First-principles data

Q: What does r2SCAN+rVV10 give for CrBr3 in R-3?
A: The conduction band edge spin splitting is 0.87 eV.

Q: What does r2SCAN+rVV10 give for Cr3O(SeO3)2F5 in P1?
A: The conduction band edge spin splitting is 0.00 eV.

Task: estimate the r2SCAN+U result for Li7Fe9O16 in P-1, triclinic.
Answer: conduction band edge spin splitting 2.86 eV

Q: What does r2SCAN+rVV10 give for Cr2SI2 in Fddd, orthorhombic?
A: The conduction band edge spin splitting is 0.41 eV.

Q: What does DFT-r2SCAN give for (NH4)2NaCrF6 in Fm-3m, cubic?
A: The conduction band edge spin splitting is 0.62 eV.

Task: estimate the r2SCAN+rVV10 result for NiCr2S2Cl4 in C2/m, monoclinic.
Answer: conduction band edge spin splitting 0.00 eV

Task: estimate the r2SCAN+U result for Fe2B2O5 in P-1, triclinic.
Answer: conduction band edge spin splitting 0.00 eV

Task: estimate the r2SCAN+rVV10 result for LuCr3Se6 in R-3, rhombohedral.
Answer: conduction band edge spin splitting 0.78 eV

Q: What does DFT-r2SCAN give for KCrSe2 in R-3m, rhombohedral?
A: The conduction band edge spin splitting is 0.73 eV.

Task: estimate the DFT-r2SCAN result for CrSbSe3 in Pnma, orthorhombic.
Answer: conduction band edge spin splitting 0.37 eV

Q: What does DFT-r2SCAN give for Ni3Sb4O6F6 in I-43m, cubic?
A: The conduction band edge spin splitting is 0.00 eV.

Q: What does r2SCAN+rVV10 give for MnCr2Se4 in C2/m, monoclinic?
A: The conduction band edge spin splitting is 0.00 eV.

Task: estimate the r2SCAN+U result for V2F5 in P-1, triclinic.
Answer: conduction band edge spin splitting 2.17 eV

Q: What does r2SCAN+rVV10 give for Cs2KMnF6 in I4/mmm, tetragonal?
A: The conduction band edge spin splitting is 1.52 eV.

Task: estimate the r2SCAN+rVV10 result for Cs2CoMnF6 in Fm-3m, cubic.
Answer: conduction band edge spin splitting 2.02 eV

Task: estimate the r2SCAN+rVV10 result for CuFeSiO4 in I-4, tetragonal.
Answer: conduction band edge spin splitting 0.00 eV

Task: estimate the DFT-r2SCAN result for KFeCr4Se8 in F-43m, cubic.
Answer: conduction band edge spin splitting 1.40 eV

Task: estimate the r2SCAN+rVV10 result for FeSeCl7 in P1.
Answer: conduction band edge spin splitting 0.00 eV